Computed values

MS-PBEl run on CaYCu4 (F-43m) finished: heat of formation = -0.1 eV per atom